Computed values

MoSi2N4 (P63/mmc, No. 194) by DFT-HSE06 -> calculated least direct gap 2.60 eV, density 4.54 g/cm³, energy above competing phases -63 meV/atom
Co3HfB2 (P6/mmm, No. 191) by DFT-r2SCAN -> net magnetic moment 0.00 μB/atom
MoNaO2 (P63/mmc, No. 194) by r²SCAN+U -> calculated band gap 3.07 eV
Ag3YOCl4 (P4/nmm, No. 129) by r²SCAN with the gap of HSE06, with independent particles -> film's extinction coefficient k at 193 nm 0.85, film's refractive index n at 193 nm 2.41
MgPt2Al4 (R-3m) by DFT-PBEsol -> density 7.78 g/cm³, states at Fermi level 0.26 per eV per atom
PtMg (P4/mmm, No. 123), spin-orbit: if heavy by the Boltzmann equation for a metal (r²SCAN, scaled by Ziman's formula, with PBEsol's spin-orbit correction) -> phonon-limited resistivity at 77 K by Ziman's formula in r2SCAN, with any correction for spin-orbit coupling 0.58 μΩ cm
Tl2Pb2ZrTe5 (P41), temperature: 300 by r²SCAN+rVV10 -> lattice thermal conductivity in its best direction at 300 K by the Boltzmann equation in r2SCAN 0.75 W/(m K), mean lattice thermal conductivity with one isotope of each element at 300 K by the Boltzmann equation in r2SCAN 0.68 W/(m K), share of the heat-carrying phonons' scattering that is by four-phonon collisions at 300 K by the Boltzmann equation in r2SCAN 12.6 %, free path beyond which half of the heat is carried at 300 K by the Boltzmann equation in r2SCAN 22.0 nm, lattice thermal conductivity along a at 300 K by the Boltzmann equation in r2SCAN 0.64 W/(m K), lattice thermal conductivity along b at 300 K by the Boltzmann equation in r2SCAN 0.64 W/(m K)
SnMg6O3 (P-3m1, No. 164), (0001) face by DFT-r2SCAN -> work function 4.26 eV
BeNa4N2 (R-3m, No. 166) by DFT-HSE06 -> calculated least direct gap 1.34 eV
molybdenum difluoride dioxide (R3c, No. 161) by DFT-r2SCAN -> volume 15.4 Å³/atom
WCrO4 (C2/m, No. 12) by DFT-HSE06 -> calculated band gap 1.84 eV
aluminum sulfide (Cc, No. 9) by r²SCAN+rVV10 -> volume 21.4 Å³/atom